Calculated properties

## CsLi₂Cd₂Cl₇ (I4/mmm)
r²SCAN+rVV10 results
nearest-neighbour bond length d(Li–Cl): 2.56 Å
nearest-neighbour bond length d(Cd–Cl): 2.57 Å
nearest-neighbour bond length d(Cs–Cl): 3.70 Å

## C₂₂H₁₀N₈PtS₈ (P-1)
r²SCAN+rVV10 results
energy above hull (E_hull): 327 meV atom⁻¹
crystal binding energy relative to isolated atoms: 5.17 eV per atom
crystal density: 2.15 g cm⁻³
SOC-corrected formation energy: 0.181 eV per atom

## SrNi₃P₃ (Pm-3n)
r2SCAN results
calculated electronic band gap: 0.0 eV

## RhPd₃Pt₄ (Immm)
r2SCAN results
bandwidth of hyperbolic dispersion: 0.00 eV
average interband ε₂ between 800 and 2500 nm: 52

## Li₃MnAsO₆ (C2)
r²SCAN+U results
conduction-band density-of-states effective mass: 12 m_0
effective density of states for electrons at room temperature: 1.1e+21 cm^-3
energy separation to the next conduction band of the same spin: 0.13 eV
effective mass of a hole (m*_h): 9.3 m_0
DOS effective mass m*_DOS (holes): 9.6 m_0
N_V (300 K): 7.4e+20 cm^-3

## Mg₃ZnPo₄ (P-43m)
HSE06 results
calculated lowest direct bandgap: 1.46 eV
calculated E_g^SOC: 0.63 eV
calculated smallest direct gap including spin–orbit coupling (SOC): 0.63 eV

## Rb₂CoAgH₆ (P-3m1)
r2SCAN results
magnitude of e²qQ/h at the Co site: 15.5 MHz
highest Co NQR frequency: 3.32 MHz
electric field gradient V_zz at Ag: -21.2 ×10²¹ V/m²
electric field gradient asymmetry η at the silver nucleus: 0.00
electric field gradient V_zz at H: 0.95 ×10²¹ V/m²
electric field gradient asymmetry η at the hydrogen nucleus: 0.12

## Mn₂TiSnO₆ (R3)
r²SCAN+U results
magnetic moment on the titanium atom: 0.03 μ_B

## CrTa₂O₆ (C2/m)
r²SCAN+U results
average electron effective mass: 4.20 m_0

## Y2RuGa3 (R-3m)
r2SCAN results
reflectance at 450 nm: 46 %
reflectance at 550 nm: 49 %
reflectance at 633 nm: 52 %
reflectance at 650 nm: 52 %

## Pt₂TiAl (Pmmn)
r2SCAN results
electric field gradient V_zz at Ti: -0.36 ×10²¹ V/m²
electric field gradient asymmetry η at the titanium nucleus: 0.29
magnitude of e²qQ/h at the Ti site: 2.15 MHz
highest Ti NQR frequency: 0.458 MHz
electric field gradient V_zz at Al: -0.69 ×10²¹ V/m²
electric field gradient asymmetry η at the aluminum nucleus: 0.50

## ZrTi4Ni2 (Cmmm)
r2SCAN results
11 component of the elastic stiffness tensor in Voigt notation: 179 GPa
12 component of the elastic stiffness tensor in Voigt notation: 116 GPa
13 component of the elastic stiffness tensor in Voigt notation: 109 GPa
22 component of the elastic stiffness tensor in Voigt notation: 182 GPa
23 component of the elastic stiffness tensor in Voigt notation: 110 GPa
33 component of the elastic stiffness tensor in Voigt notation: 185 GPa

## LuAsSe (Pnma)
r2SCAN results
As–As nearest-neighbor distance: 2.56 Å
nearest-neighbour bond length d(Lu–Se): 2.84 Å

## NbFe₂ (Fd-3m)
r2SCAN results
average Bader charge of Nb: 0.82 e
average Bader charge of Fe: -0.41 e

## PdZn₃ (Pmmn)
r2SCAN results
L* value: 85
color coordinate a*: 0.00
colour coordinate b*: 22
CIELAB chroma C*: 22

## Ca₃AgGa₃ (C2/m)
r2SCAN results
remark: metallic, and in good metals electrons carry most of the heat
ratio of bulk to shear moduli (K/G): 2.19
longitudinal sound velocity: 4.22 km/s
transverse elastic wave velocity v_t: 2.25 km/s
Debye-averaged speed of sound: 2.51 km/s
Debye characteristic temperature: 258 K
theoretical minimum κ_L: 0.58 W/m-K